Ca2GeO4 [Pnma], temperature: 300 / Boltzmann equation in the hybrid HSE06 / average lattice thermal conductivity at 300 K from the Boltzmann transport equation (HSE06) 6.40 W m⁻¹ K⁻¹ / κ_L along the lowest-κ direction at 300 K (HSE06, BTE) 4.67 W m⁻¹ K⁻¹ / lattice thermal conductivity anisotropy ratio κ_max/κ_min at 300 K (BTE, HSE06) 1.60 / avg. phonon linewidth/frequency (300 K, BTE, HSE06) 1.70 % / HSE06 BTE fraction of phonon thermal conductivity arising from intermode tunneling at 300 K 6.00 %; vs lab value: Ca2GeO4 (cunyite, Pnma): thermal conductivity = 0.03 W/(cm K) (298 K, Cr4+-doped laser crystal)
CaCu4As2 [R-3m] / r2SCAN / G 22 GPa / modulus of elasticity in tension 61 GPa
stannite Cu2ZnGeS4 [I-42m] / r2SCAN with independent particles and HSE06's gap / variation of the optical absorption onset with polarisation 0.34 eV / ε_∞ (IPA) 6.89 / maximum theoretical power conversion efficiency (PCE) of a solar absorber layer 30 nm thick 7.7 % / optical absorption coefficient α at 589 nm 3.18 per μm; vs lab value: Cu2ZnGeS4 (phase not stated): electronic permittivity = 6.3 (Sellmeier extrapolation to infinite wavelength, spectroscopic ellipsometry)
AuAsS [P2_1/m, #11] / r2SCAN+rVV10 / bulk modulus K 40 GPa